First-principles data

SnCa2TeO6 (C2/m), +0.5% biaxial strain in the (001) plane
functional: PBE+D3
calculated band gap: 1.32 eV

B5P3As2 (R3m), +3% biaxial strain in the (0001) plane, other dimensions held
functional: PBEsol
calculated band gap: 0.98 eV

AlGa2YN4 (Pm), +0.8% biaxial strain in the (001) plane
functional: HSE06@PBE
calculated band gap: 2.50 eV

Sn2Hf2Se3S5 (Cm), +4.5% shear strain between [010] and [100]
functional: HSE06
remark: doubtful: the step to a band edge, which was taken from another method's bands, may not hold here
calculated band gap: 0.00 eV

Al2Se2ClBr (Pmm2), -1.2% biaxial strain in the (001) plane
functional: GW (G0W0@PBE)
calculated band gap: 2.31 eV

Al2CuCo (Cmme), -1.5% biaxial strain in the (001) plane
functional: RPBE
calculated band gap: 0.00 eV

Cr3Nb3C4 (P4mm), at 2.5 GPa
functional: r2SCAN
calculated band gap: 0.00 eV

Cs4PdNiSb4 (C2/m)
functional: LAK
calculated band gap: 0.66 eV